First-principles data

rev-vdW-DF2 run on RuCl2(CO)3 adsorbed on Ru(0001) precovered with 7.9 NH per nm², 1.02 nm² cell (remark: the layer rearranges into a higher form than its reference, and a lower one may exist) finished: nearest-neighbour distance from adsorbate Ru to surface Ru = 2.62 Å, d(C_ads–Ru_surf), shortest = 2.13 Å, d(Cl_ads–Ru_surf), shortest = 2.51 Å, max. Ru-C bond length (adsorbate) = 1.96 Å, max. C-O bond length (adsorbate) = 1.20 Å, max. Ru-Cl bond length (adsorbate) = 2.71 Å